Computed values

Calculations on the recoil ejection of SiCl3 from the surface of H-terminated Si₀.₅Ge₀.₅(100)-(2×1) (one H per dimer atom) after addition of 4.9 HCl per nm² (individual trajectory after a 3.918 eV surface-normal kick toward the vacuum on SiCl₃ as a whole, linked to the slab by 1 Si–Ge bond, its Si located 1.18 Å below the uppermost atom, 1.22 nm² cell at 0 K) with r2SCAN molecular dynamics yield a change in SiCl₃ height from 0 to 22.79 fs of 0.52 Å, a change in SiCl₃ height from 0 to 46.99 fs of 1.01 Å, a change in SiCl₃ height from 0 to 77.79 fs of 1.50 Å, a change in SiCl₃ height from 0 to 121.79 fs of 2.01 Å and a change in SiCl₃ height from 0 to 200.99 fs of 2.51 Å.